Calculated properties

| compound | symmetry | case | functional | gaps to the conduction edge at other points (L) [eV] |
|---|---|---|---|---|
| GaxIn1−xSb (x = 0.756) | F-43m | substitutionally disordered alloy | HSE06 | 1.00 |